Computed values

Task: estimate the DFT-PBEsol result for InNb3 (Pm-3n) (under uniaxial strain of +0.75% in the [110] direction).
Answer: N(E) within ~0.2 eV of E_F 1.504 states/eV per atom, E_strain -0.700 meV/atom and tension-positive uniaxial stress -0.948 GPa